La2Ni4Si3P in P4mm was studied in r2SCAN meta-GGA, where its D(EF) equals 0.59 per eV per atom.
LaBiO2S in P3m1 was studied in r2SCAN meta-GGA, where its 6p orbital population per Bi atom (occupied states) equals 1.5, its occupied Bi 6p band center relative to the valence band maximum equals -3.48 eV, its 2p orbital population per O atom (occupied states) equals 4.9, its occupied O 2p band center relative to the valence band maximum equals -2.35 eV, its 3p orbital population per S atom (occupied states) equals 4.8 and its occupied S 3p band center relative to the valence band maximum equals -1.17 eV.
Cu2HfSeS2 in C2/m was studied in r2SCAN meta-GGA, where its mean Bader basin volume V_Bader of Cu equals 13.4 Å3, its mean Bader basin volume V_Bader of Hf equals 12.6 Å3, its mean Bader basin volume V_Bader of Se equals 27.1 Å3 and its mean Bader basin volume V_Bader of S equals 23.9 Å3.
CsCoMo2O8 in C2/m was studied in r2SCAN+U, where its b-axis hole effective mass equals 1.6 m0, its hole band mass in a direction inclined at 21° to [001] equals 28 m0 and its effective mass of holes in a direction inclined at 20° to [101] equals 36 m0.